Computed values

Formula; Symmetry; Case; Functional; Result
Ra2PbTiO6; P63/mmc, hexagonal; -; r2SCAN; "electron DOS mass 0.29 m0; hole DOS mass 6.65 m0; smallest splitting between the lowest and next conduction bands near the conduction band minimum 0.23 eV; electron effective mass in the lightest direction 0.28 m0; largest principal value of the conduction-band effective mass tensor 0.37 m0; energy separation between the CBM and the opposite-spin conduction band edge 0.00 eV"
Y2GeO5; Pnma, orthorhombic; temperature: 300; Boltzmann equation in PET-MAD, on a structure that the potential relaxed and DFT didn't; "average lattice thermal conductivity at room temperature from the Boltzmann transport equation with a machine-learned potential 7.53 W/m·K; largest eigenvalue of the κ_l tensor at room temperature (MLIP + BTE) 10.71 W/m·K; smallest eigenvalue of κ_lat (ML potential, phonon BTE, T = 300 K) 5.74 W/m·K; ratio of maximum to minimum directional lattice thermal conductivity at room temperature from the Boltzmann transport equation with a machine learning interatomic potential 1.86; average lattice thermal conductivity without isotope scattering at room temperature from the Boltzmann transport equation with a machine-learned interatomic potential 7.55 W/m·K; average phonon linewidth-to-frequency ratio at room temperature from the Boltzmann transport equation with a machine-learned interatomic potential 2.08 %"
Ag3Ru4Te8SBr; P21, monoclinic; -; r2SCAN+rVV10; "crystallographic density D_x 8.01 g cm⁻³; energy relative to competing phases 75 meV atom⁻¹; cohesive energy E_c 3.89 eV atom⁻¹"
K4Ga3AlO8; Pca21, orthorhombic; -; r2SCAN; E_form -2.23 eV atom⁻¹